First-principles data

Ti₂AlC (No. 160) by DFT-PBEsol -> theoretical band gap 0.00 eV; vs expt.: Ti2AlC (MAX phase): band gap = 0 eV (metallic, no gap)
Au₆AgSn₅ (No. 6), silver-site magnesium, substituted fraction x = 1/4 by DFT (r2SCAN) -> density of states within about 0.4 eV of the Fermi level 0.346 states/eV per atom
Ni2AuIn4, (10-11) film, about 7 Å thick (on the ordered crystal's own axes), with Ag for the outermost In by SOGGA -> theoretical band gap 0.00 eV
Li2TaNbO6 (P4mm), Mo substituting for Nb, 1 in 4 by r2SCAN+D3(BJ)-ATM -> net spin moment of the cell 1 μB, largest spin moment on one atom 0.451 μB
FePt₃ (No. 123) by PBEsol+DMFT -> largest lasting moment of a d shell in the paramagnet 2.915 μB, largest instantaneous moment of a d shell 3.054 μB
CdZn₂Te₃ (No. 20), neutral cadmium-on-zinc antisite defect (site 1 of 2), relative to the pure elements, supercell of 24 atoms by r2SCAN+rVV10 -> defect formation energy 0.14 eV
TiCoNiGa (No. 216), titanium-site molybdenum, substituted fraction x = 1/8 by DFT-PBEsol -> substitution energy 1.82 eV
CsCl-type LaAg, silver-site palladium, substituted fraction x = 1/16 by DFT-PBEsol -> density of states within about 0.4 eV of the Fermi level 1.066 states/eV per atom
Hf3Cu (P4/mmm), (110) surface, 8.8 Å film by rVV10 (remark: doubtful) -> density of states within about 0.2 eV of the Fermi level 1.256 states/eV per atom
CoCu(11-20) surface (No. 166), 3.7 Å thick film by r2SCAN+rVV10 -> net moment 0.97 μB/atom
BeZn₃Te₃S (No. 160) by PET-MAD-S 1.6 (machine-learned potential) -> bulk modulus 55 GPa
CaPd₃Si₂ (No. 44), silicon-site aluminum (site 2 of 2), substituted fraction x = 1/12 by HSE12 -> density of states within about 0.4 eV of the Fermi level 0.255 states/eV per atom
OsGa2 (Fddd), neutral Ga-on-Os antisite, 36-atom cell, Ga-rich by DFT (r2SCAN) -> defect formation energy 2.89 eV
Ti₄AgAl₅(110) surface (No. 123), 8.0 Å thick film by DFT (r2SCAN) -> density of states within about 0.2 eV of the Fermi level 0.824 states/eV per atom
La₂YSc(11-20) surface (No. 160), 5.3 Å thick film by BLYP (remark: doubtful: it includes the strain energy of another functional's geometry) -> surface energy 0.79 J/m2
NbS (No. 164), niobium-site cobalt, substituted fraction x = 1/18 by DFT-PBEsol -> density of states within about 0.4 eV of the Fermi level 0.580 states/eV per atom